Computed values

Compound; Space group; Case; Theory; Calculated minimum direct band gap [eV]
In2SeS; Pmn21; (100) surface, 6.1 Å film; BLYP+D3; 0.684